DFT results

LDA gives GaAlSe3 (space group Cmc2_1, #36) a calculated band gap of 0.80 eV.
PET-OMAD-S (machine-learned potential) predicts that neutral titanium on the tin site (Ti_Sn) in TiAu2Sn (space group P4/mmm, #123) (32-site supercell, all Δμ = 0 relative to the elemental phases) has a defect formation energy of -0.40 eV.
MACE-MPA-0+D3(BJ) (machine-learned potential) gives a (110) slab of Cu2SnS3 (space group Cmc2_1, #36) (11.4 Å thick layer) a surface energy of 0.71 J/m2.
HSE06 predicts that P substituting for O (site 2 of 4) in LaVO4 (space group P21/c) (1 in 16) has a lattice constant a of 6.886 Å, a lattice constant b of 7.587 Å, a lattice constant c of 8.366 Å, a mean distance from the doped site to its nearest neighbour of 1.715 Å and a change in volume per atom of 6.201 %.
r²SCAN+rVV10 gives a sheet of Ga2TeSe (space group C2/m, #12) (2L) a hole mass (harmonic mean over directions) of 2.038 m_e.
HSE06 gives a neutral Ti-on-Ir antisite in TiIr2In (space group I4/mmm) (32-atom cell, from the pure elements) (remark: doubtful: it includes the strain energy of another functional's geometry) a defect formation energy of 1.43 eV.
HSE06 predicts that a (10-10) slab of PdNi3 (space group R-3m, #166) (3.7 Å thick layer) (remark: doubtful: it includes the strain energy of another functional's geometry) has a surface energy of 1.61 J/m2.
LDA gives PtAg5 (space group P-62m, #189) a density of states within about 0.2 eV of the Fermi level of 0.297 states/eV per atom.
PBEsol gives a (001) slab of V2MoAu (space group P4/nmm, #129) (12.3 Å thick layer) a density of states within about 0.2 eV of the Fermi level of 0.886 states/eV per atom.
PBEsol predicts that a ruthenium-on-silicon substitution (Ru_Si) (site 5 of 5) in SiC (space group P3m1, #156) (1 in every 20 substituted) has a substitution energy of 4.02 eV.
HSE06 predicts that a (010) slab of AlNbO4 (space group C2/c, #15) (10.1 Å thick layer) has a calculated smallest direct gap of 4.566 eV.
r²SCAN predicts that a (110) slab of VNiGe (space group P2_1/m, #11) (11.3 Å thick layer) has a work function of 4.16 eV.